Calculated properties

[ωB97M-V//ωB97X-D3(BJ)] gas-phase electron-impact dissociative ionization of NbCl5·py to neutral NbCl4·py + Cl⁺, with 2 electrons outgoing, py: pyridine (remark: not checked against measurements): 0 K thermochemical limit for the reaction = 15.77 eV